Calculations on α-ditantalum carbide (space group P-3m1) with PET-OMAD-S (machine-learned potential) yield an elastic constant C<sub>44</sub> of 91.03 GPa, a ν (Hill average) of 0.296, a longitudinal wave velocity of the polycrystalline aggregate of 4.987 km s⁻¹, an aggregate shear-wave velocity V<sub>S</sub> of 2.687 km s⁻¹ and a θ<sub>D</sub> from elastic constants of 374.2 K.